crystal; case; method; remark; O 1s core-level shift (CLS) from the mean O binding energy in the pristine film [eV]
amorphous InGaZnO4; "O atom (neighbours Ga at 1.86 Å (which has 4 O), Ga at 1.88 Å (4 O), Zn at 1.98 Å (4 O); 2.56 Å from the defect) at interstitial H (charge -1; as H on metal; nearest metals Ga at 1.6 Å, Ga at 2.1 Å, Zn at 3.3 Å, In at 3.3 Å and Ga at 3.3 Å)"; LAK ΔSCF on r²SCAN geometries; "not checked against measurements; a learned potential made the glass; usually not the lowest form at this charge; without the cell's charged background, about 0.2 eV higher per unit of positive charge"; -0.24